First-principles data

Within RPBE, Pd20Sb7 (R-3, #148) (remark: −1.77 eV on another face) is found to have a ΔE_H* − ΔE_O* (RPBE) of -2.04 eV.